## trigonal SrCa2Se3 (space group P-3m1, #164)
MACE-MPA-0+D3(BJ) (machine-learned potential) results
V/N: 27.0 Å³ per atom

## trigonal HfWPtS6 (space group P3m1, #156)
rVV10 results
formation energy from the elements: -0.88 eV per atom